Computed values

compound	space group	case	functional	remark	result
β-Ga2O3	-	vacancy–C defect pair (v(O)–C(O)), charge -1, spin 1/2, on the O site with 3 Ga at a mean 1.91 Å and the O site with 4 Ga at a mean 2.01 Å, about Cs symmetry, nucleus: Ga with 3 O at 1.86 to 1.89 Å, with the most spin	DD-PBE0 on HSE06 geometries	this charge is never the stable one	⁶⁹Ga quadrupole coupling constant -7.84 MHz; spin density integrated over the atom's Voronoi cell 0.533 electrons
HfZrO4	Pc	Ga on Hf's site next to N on O's site, polar orthorhombic phase, Hf and Zr in alternate (001) planes, charge +1, spin 1/2, on the O site with 2 Hf and 1 Zr at a mean 2.11 Å, about C1 symmetry, nucleus: Ga with 4 O at 1.86 to 2.15 Å and 1 N at 1.92 Å, part of the defect, 1.92 Å from the atom with the most spin	DFT-HSE06	-	⁶⁹Ga quadrupole coupling constant -43.7 MHz; electric field gradient asymmetry parameter 0.82; spin density integrated over the atom's Voronoi cell -0.005 electrons; spin-up minus spin-down s occupation in the atom's PAW sphere -0.009 electrons; p-projected spin magnetization within the atom's PAW sphere -0.007 electrons; d-orbital spin population in the atom's PAW sphere 0.005 electrons
alpha-quartz SiO2	P3221	Ga on Si's site next to Ga on Si's site, charge -1, spin 1/2, about C1 symmetry, nucleus: Ga with 4 O at 1.77 to 1.92 Å, part of the defect, 1.92 Å from the atom with the most spin	r²SCAN on HSE06 geometries	-	⁶⁹Ga quadrupole coupling constant 37.6 MHz; spin density integrated over the atom's Voronoi cell -0.008 electrons
wurtzite GaN	P63mc	As on N's site next to Fe on Ga's site, charge -1, spin 2, about C1 symmetry, nucleus: Ga with 4 N at 1.90 to 1.96 Å, 3.26 Å from the atom with the most spin	DD-PBE0 on HSE06 geometries	-	⁶⁹Ga quadrupole coupling constant -14.3 MHz; spin density integrated over the atom's Voronoi cell 0.007 electrons
MgO	-	Ti–Ga defect pair (Ti(Mg)–Ga(Mg)), charge -1, spin 1, about C2v symmetry, nucleus: Ga with 6 O at 2.18 to 2.43 Å, part of the defect, 2.74 Å from the atom with the most spin	DD-PBE0 on HSE06 geometries	-	⁶⁹Ga quadrupole coupling constant -16.8 MHz; spin density integrated over the atom's Voronoi cell -0.005 electrons
4H-SiC	P6_3mc	Ga–Be defect pair (Ga(Si)–Be(Si)), 4H polytype, charge 0, spin 1/2, on the hexagonal site of Si and the hexagonal site of Si, about C1 symmetry, nucleus: Ga with 4 C at 1.97 to 2.09 Å, part of the defect, 3.57 Å from the atom with the most spin	PBEsol on HSE06 geometries	not fully relaxed; probably depends on the cell's size	⁶⁹Ga quadrupole coupling constant 32.4 MHz; spin density integrated over the atom's Voronoi cell 0.005 electrons
wurtzite AlN	P63mc	Ga on Al's site next to interstitial N, charge +1, spin 1, about Cs symmetry, nucleus: Ga with 4 N at 1.89 to 1.96 Å, part of the defect, 1.96 Å from the atom with the most spin	r²SCAN on HSE06 geometries	-	⁶⁹Ga quadrupole coupling constant 45.9 MHz; spin density integrated over the atom's Voronoi cell 0.031 electrons
rutile GeO2	-	Si–Ga defect pair (Si(Ge)–Ga(Ge)), charge 0, spin 1/2, about Cs symmetry, nucleus: Ga with 6 O at 1.89 to 2.08 Å, part of the defect, 2.08 Å from the atom with the most spin	r²SCAN on HSE06 geometries	-	⁶⁹Ga quadrupole coupling constant 12.7 MHz; spin density integrated over the atom's Voronoi cell -0.005 electrons